Computed values

KNaCu₂Br₄ (I222, orthorhombic)
functional: r2SCAN
density: 3.591 g/cm3
mean nearest-neighbor separation: 2.485 Å
lattice parameter a: 7.225 Å
b: 7.879 Å
mean distance between the sodium site and the 4 closest atoms: 2.862 Å

PdZn₂ (Fm3̄m, cubic), on the lattice of PdAl2
functional: r²SCAN+SOC
density of states within about 0.2 eV of the Fermi energy: 0.296 states/eV per atom
mean Fermi velocity ⟨v_F⟩: 11.37 10⁵ m/s

fluorite-type PtIn₂
functional: N12
lowest zone-center optical phonon frequency (negative if imaginary): 134.8 cm⁻¹

B2 RuAl (Pm3̄m, cubic), -1.5% uniaxial strain along [111]
functional: rev-vdW-DF2
lowest zone-center optical phonon frequency (negative if imaginary): 303.3 cm⁻¹

AuCuAl₂Se₄ (I4̄, tetragonal)
functional: SevenNet-l3i5 (machine-learned potential)
cell volume per atom: 23.6 Å3/atom

Mg₃ZnO₄ (Pmmm, orthorhombic), +2.4% biaxial strain in the (001) plane, other dimensions held
functional: HSE06+BSE
index of refraction n at a wavelength of 589 nm accounting for electron-hole attraction: 1.953

InAl3PSb3 (Pmm2)
functional: LDA
theoretical E_gap: 0.45 eV

Cu₂InGaO₄ (C2/m, monoclinic)
functional: PET-OMAD-S (machine-learned potential)
remark: without LO-TO splitting
highest phonon wavenumber at q = 0 (without LO–TO splitting): 672 cm⁻¹

YWN₃ (Pm, monoclinic), +2.4% biaxial strain in the (001) plane
functional: r2SCAN
E_strain: 11.79 meV atom⁻¹
mean biaxial stress (tension positive): 5.155 GPa

RuCu₇ (Fm3̄m, cubic)
functional: GFN1-xTB (tight binding)
cell volume per atom: 13.9 Å3/atom

MgHfO3 (Cmcm)
functional: r2SCAN
effective mass of electrons: 0.79 m_0

TaW₃N₄ (Cmm2, orthorhombic)
functional: PBEsol
elastic Debye temperature θ_D: 532.2 K